Computed values

mBEEF run on MgRuGa (Amm2, No. 38) finished: electronic density of states near the Fermi level (within about 0.2 eV) = 0.340 states/eV per atom
r2SCAN+D3(BJ) run on (11-20)-oriented CaNbB4 surface (P6/mmm, No. 191), 4.6 Å film (remark: doubtful) finished: electronic density of states near the Fermi level (within about 0.2 eV) = 0.254 states/eV per atom
HSE12s run on (100)-oriented Sc2Cr2CSi2 surface (C2/m, No. 12), 4.2 Å film finished: electronic density of states near the Fermi level (within about 0.2 eV) = 0.248 states/eV per atom, degree of spin polarisation around EF = 37.16 %, largest on-site spin moment = 3.082 Bohr magnetons
HSE run on (101)-oriented Nb4Sn3 surface (I4/mmm, No. 139), 7.0 Å film finished: electronic density of states near the Fermi level (within about 0.2 eV) = 0.456 states/eV per atom
SOGGA run on RuNiCu2 (R3m, No. 160) finished: electronic density of states near the Fermi level (within about 0.2 eV) = 0.941 states/eV per atom, Fermi-surface average of vF = 3.365 10⁵ m/s
mBEEF run on (100)-oriented Sc2Au2Zn3 surface (C2/m, No. 12), 13.2 Å film finished: electronic density of states near the Fermi level (within about 0.2 eV) = 0.580 states/eV per atom
r²SCAN run on (001)-oriented Ta6WMo5 surface (Immm, No. 71), 20.3 Å film finished: electronic density of states near the Fermi level (within about 0.2 eV) = 0.725 states/eV per atom
r2SCAN+SOC run on Ir3Cu4Al3 (P2/m, No. 10) finished: electronic density of states near the Fermi level (within about 0.2 eV) = 0.463 states/eV per atom
HISS run on (11-20)-oriented Sc3C surface (R-3m, No. 166), 6.5 Å film finished: electronic density of states near the Fermi level (within about 0.2 eV) = 0.445 states/eV per atom
HISS run on Hf2FeIn (P4/mmm), (110) surface, 8.6 Å film finished: electronic density of states near the Fermi level (within about 0.2 eV) = 0.631 states/eV per atom
HSE run on (001)-oriented Rb2TcBr2I4 surface (C2/m, No. 12), 12.6 Å film finished: electronic density of states near the Fermi level (within about 0.2 eV) = 0.501 states/eV per atom
WC run on (10-10)-oriented SrNiCu2 surface (R-3m, No. 166), 7.1 Å film finished: electronic density of states near the Fermi level (within about 0.2 eV) = 0.613 states/eV per atom